[PBE0] CdZnNbVO7 in P1 (remark: doubtful: it includes the strain energy of another functional's geometry): energy of mixing from CdZnV2O7 and CdZnNb2O7 in the C2 structure = -10.31 meV/atom
[GGA-PBEsol] In6As5Sb in Cm, monoclinic: formation energy = -0.18 eV/atom
[r2SCAN meta-GGA] Ge in Cmcm, orthorhombic, (001) face, hydrogen-terminated film, 19.8 Å thick: ionization potential = 4.33 eV
[SevenNet-l3i5 (machine-learned potential)] tetragonal SnO, nanosheet, 1 ML (remark: doubtful: it includes the strain energy of another functional's geometry): formation energy = -1.26 eV/atom
[SevenNet-l3i5 (machine-learned potential)] BaCuP in P63/mmc, hexagonal, neutral missing Ba atom, 24-atom cell, μi = μi(pure element): formation energy = 2.96 eV
[r2SCAN meta-GGA] orthorhombic Ca2Si, Na at the Ca position (4-fold site), 1 out of 16 (remark: doubtful: it includes the strain energy of another functional's geometry): substitution energy = 1.19 eV
[SCAN] ordered In0.8Al0.2P0.4As0.6 in C2, monoclinic, (100) face, 9.4 Å thin film: ionization potential = 4.62 eV
[PBE+D3] HAlO2 in Cmc21, under +0.8% of biaxial strain in the (010) plane: theoretical widest gap near the Fermi level = 5.475 eV, theoretical gap between filled and empty levels = 5.475 eV
[GGA-PBEsol] Ge2Si5 in Cm, monoclinic: lattice constant a = 12.90 Å, lattice constant b = 3.897 Å, lattice constant c = 11.68 Å, β of the conventional cell = 95.75 °
[r2SCAN+SOC] Y2InCu in P4/mmm, tetragonal, neutral Cu on the In site, 32-atom simulation cell: density of states within about 0.4 eV of the Fermi level = 0.724 states/eV per atom
[PET-OMAD-S (machine-learned potential)] Ta2W2Mo3 in C2/m, monoclinic: volume = 16.0 Å³/atom
[PET-OMat-S (machine-learned potential)] NbW3 in Cmmm, orthorhombic, (010) face, 9.0 Å thin film: surface energy = 2.96 J/m2
[DFT-LDA] GaS in R-3m, rhombohedral, nanosheet, 3 ML: cleavage energy = 0.14 J/m2
[HSE06@PBE] ordered AlAs0.5P0.5 in P3m1, trigonal, (11-20) face, 7.9 Å thin film: electron affinity = 3.55 eV
[HSE06@PBE] In2O3 in Pbcn, orthorhombic, (100) face, 16.0 Å thin film: ionization potential = 6.94 eV [experiment: In2O3 (Ia-3): ionisation energy = 8.15 eV]
[GGA-PBE] PtCuAl4 in R-3m, Si substituting for Al (10-fold site), 1 in 16 (remark: doubtful: it includes the strain energy of another functional's geometry): substitution energy = 0.39 eV
[PET-OMat-S (machine-learned potential)] ordered AlP0.2Sb0.6As0.2 in Cm, monoclinic: volume = 26.7 Å³/atom
[GGA-PBE] Ru3Pt in Pm-3m, cubic, neutral Ru on the Pt site, Pt-rich case, periodic cell with 32 atoms (remark: doubtful): formation energy = 0.19 eV
[HSE06 hybrid DFT] NiAs2 in C2/c, monoclinic: theoretical smallest direct gap = 1.692 eV [experiment: NiAs2 (β, rammelsbergite, marcasite type, Pnnm): band gap = 0.05 eV (ceramic, thermal gap, approximate, from data at 400-500 K, resistivity vs temperature)]
[GGA-PBE] hexagonal close-packed Ni, (0001) face, 6.0 Å thin film (remark: doubtful: it includes the strain energy of another functional's geometry): surface energy = 1.83 J/m2 [experiment: Ni (Fm-3m): mean surface energy = 2.28 J/m² (solid-vapor surface)]
[r2SCAN meta-GGA] ordered CrCl1.5Br1.5, nanosheet: hole mass (harmonic mean over directions) = 5.655 m_e, largest spin moment on one atom = 3.007 μB
[DFT-LDA] NbWN2I2 in Cm, monoclinic, nanosheet, 2 ML (remark: doubtful): work function = 3.62 eV
[SevenNet-0 (machine-learned potential)] AgCu2Sn in P21/m, monoclinic: volume = 16.1 Å³/atom
[GGA-PBEsol] InAuAl2P4 in Pmm2, orthorhombic, neutral P on the Au site, 32-atom cell, μi = μi(pure element): formation energy = -0.74 eV
[GGA-PBE] FeRu in P4/mmm, tetragonal, (110) face, 7.3 Å thin film (remark: doubtful): work function = 4.58 eV
[r2SCAN+rVV10] ordered W0.5Mo0.5Se0.25Te1.75 in Pm, monoclinic: density of states within about 0.4 eV of the Fermi level = 0.248 states/eV per atom
[PBE+D3(BJ)] HgZnSe2 in P3m1 (remark: doubtful: it includes the strain energy of another functional's geometry): formation energy = -0.39 eV/atom
[PBE0@PBE] α-quartz SiO2, (0001) face, 9.1 Å thin film: ionization potential = 10.13 eV [experiment: SiO2 (amorphous): ionisation energy = 9.4 eV]
[GGA-PBEsol] ordered Hf0.4Zr0.6N in C2/m, monoclinic, (100) face, 9.3 Å thin film: surface energy = 2.87 J/m2
[AM05] WC-type MoN in P-6m2, hexagonal: density of states at the Fermi level = 0.542 states/eV per atom, mean Fermi velocity = 6.380 10⁵ m/s
[PW91] CsCl-type RuSi in Pm-3m, (110) surface, 6.2 Å film (remark: doubtful: it includes the strain energy of another functional's geometry): surface energy = 1.71 J/m2
[r2SCAN meta-GGA] Mg8S3O5 in C2, monoclinic (remark: doubtful: it includes the strain energy of another functional's geometry): formation energy = -2.27 eV/atom